Calculated properties

Calculations on an added Cu atom (bonded to 2 O at 1.82 to 1.87 Å and 1 H at 2.04 Å; 4.7 Å into the amorphous InGaZnO4 from the interface) at Cu on Ga's site with added H (charge -1; 3.7 Å into the amorphous InGaZnO4 from the interface) in a stack of amorphous InGaZnO4 capped with amorphous SiO2 (model no. 2) with HSE06 ΔSCF (remark: atoms' shifts narrowly missed their lab check; one small model of the interface; includes a wider rearrangement of the stack; a lower structure may be missing) yield a solid-minus-gas difference in copper 2p binding energy, taken from the top of the valence band of amorphous InGaZnO4 for the solid and from the vacuum level for CuCl gas of -10.17 eV.